Formula	Method	Remark	Interface separation energy [J m⁻²]	W_ad (capped at 2γ_metal) [J m⁻²]	Equilibrium contact angle [degrees]
TiN(001)/BaO-ended BaTiO₃(001) interface	r²SCAN+rVV10	the interface didn't stay intact; this method failed a lab check: a work of adhesion's change between two substrates	0.73	0.73	126